Calculated properties

| crystal | space group | case | functional | formation energy [eV per atom] | experimental value |
|---|---|---|---|---|---|
| MoCa3O6 | P2_1/c, monoclinic | - | HSEsol | -2.80 | - |
| Zr2Ga2AlC4 | P63/mmc | - | r²SCAN | -0.32 | - |
| Al6C3N2 | R-3m, rhombohedral | - | HSE06 | -0.56 | - |
| SrCaZn2 | Pmc21 | - | r²SCAN | -0.22 | - |
| Al17O21N3 | P1, triclinic | - | r²SCAN | -3.01 | - |
| Ga4K2O7 | P-31m, trigonal | - | r²SCAN | -2.07 | - |
| O'-form phosphorus(V) oxide | - | - | r²SCAN+rVV10 | -2.16 | P4O10 (phase not stated): formation enthalpy = -713.2 kcal/mol (298 K, relative to white phosphorus) |
| Zr7MnBa8O24 | Pm-3m, cubic | - | r²SCAN0 | -3.49 | - |
| PtGeS | Pca2_1, orthorhombic | - | r²SCAN | -0.68 | - |
| Pa15PbN16 | Im-3m, cubic | without spin polarization | r²SCAN | -1.62 | - |
| OsY8Si7O28 | Cm, monoclinic | - | revTPSS | -3.07 | - |
| Al3Ca2Ge | Cm, monoclinic | - | r²SCAN | -0.39 | - |
| Sr2PdZn | R3m | - | r²SCAN+rVV10 | -0.45 | - |
| Sr6CaHf(BO3)6 | R-3 | - | r²SCAN | -3.14 | - |
| cesium triborate | P2_12_12_1, orthorhombic | - | r²SCAN | -2.59 | - |
| Pb4SeS3 | R-3m, rhombohedral | - | r²SCAN | -0.66 | - |
| La5Sb4Te | Immm, orthorhombic | - | r²SCAN+rVV10 | -1.62 | - |
| Sc6SiS4 | Cmcm | - | r²SCAN | -1.72 | - |
| Ca26NaO27 | Fm-3m, cubic | - | r²SCAN0 | -3.10 | - |
| PbNi2Tm2 | Cmmm, orthorhombic | - | r²SCAN | -0.56 | - |
| Sc2Ba9Si6O24 | R-3, rhombohedral | - | r²SCAN | -3.33 | - |
| TaGa | P4/mmm | - | r²SCAN+rVV10 | -0.17 | - |
| CuSi15B8P8 | C2, monoclinic | - | r²SCAN | -0.13 | - |
| Cu4GaAl3(SO4)8 | C2/m | - | r²SCANh | -1.66 | - |